First-principles data

We ran DFT-r2SCAN on a neutral Mg vacancy in trigonal ordered Mg0.25Zn0.75S0.75Te0.25 [P3m1, No. 156] (simulation box of 32 atoms) (remark: doubtful) and found that its net spin moment of the cell is 0.222 μB and its largest spin moment on one atom is 0.082 μB.
We ran PBEsol+D3(BJ) on a neutral Sn vacancy in orthorhombic SnSrO3 [Imma, No. 74] (simulation box of 30 atoms) and found that its net spin moment of the cell is 4 μB and its largest spin moment on one atom is 0.493 μB.